First-principles data

| compound | case | functional | remark | electron ionization (EI) cross-section peak energy [eV] |
|---|---|---|---|---|
| gaseous SnMe3(OiPr) | name: isopropoxotrimethyltin | binary-encounter-Bethe (BEB) theory on G0W0 levels//ωB97X-D3(BJ) | not checked against measurements | 72 |
| gaseous GaOCl | name: chlorooxogallium | binary-encounter-Bethe (BEB) theory on G0W0 levels//ωB97X-D3(BJ) | not checked against measurements | 80 |
| gaseous GeMe2(SiH3) | name: dimethyl(silyl)germanium | binary-encounter-Bethe (BEB) theory on G0W0 levels//ωB97X-D3(BJ) | not checked against measurements | 60 |
| gaseous P(OH)(OiPr)2 | name: hydroxydiisopropoxyphosphine | binary-encounter-Bethe (BEB) theory on Hartree-Fock orbitals with an ωB97M-V threshold | not checked against measurements | 82 |
| gaseous H2Se | name: hydrogen selenide | binary-encounter-Bethe (BEB) theory on G0W0 levels//ωB97X-D3(BJ) | not checked against measurements | 58 |
| gaseous SbMe2(tBu) | name: (tert-butyl)dimethylantimony | binary-encounter-Bethe (BEB) theory on Hartree-Fock orbitals with an ωB97M-V threshold | not checked against measurements | 69 |
| gaseous GaMeF2 | name: difluoro(methyl)gallium | binary-encounter-Bethe (BEB) theory on G0W0 levels//ωB97X-D3(BJ) | not checked against measurements | 100 |
| gaseous CHF2CF2CH2F | name: 1,1,2,2,3-pentafluoropropane | binary-encounter-Bethe (BEB) theory on G0W0 levels//ωB97X-D3(BJ) | not checked against measurements | 110 |
| gaseous SnMe3(iPr) | name: isopropyltrimethyltin | binary-encounter-Bethe (BEB) theory on G0W0 levels//ωB97X-D3(BJ) | not checked against measurements | 68 |
| gaseous AsH2Br | name: bromoarsine | binary-encounter-Bethe (BEB) theory on G0W0 levels//ωB97X-D3(BJ) | not checked against measurements | 58 |
| gaseous SbH(tBu)2 | name: bis(tert-butyl)hydridoantimony | binary-encounter-Bethe (BEB) theory on G0W0 levels//ωB97X-D3(BJ) | not checked against measurements | 68 |
| gaseous AlHF2 | name: difluorohydridoaluminium | binary-encounter-Bethe (BEB) theory on G0W0 levels//ωB97X-D3(BJ) | not checked against measurements | 98 |